First-principles data

Hf(NH2)CpCl adsorbed on Hf/N-terminated HfN(100) by rev-vdW-DF2 => hafnium–chlorine bond length in the adsorbate 2.54 Å, hafnium–nitrogen bond length in the adsorbate 2.23 Å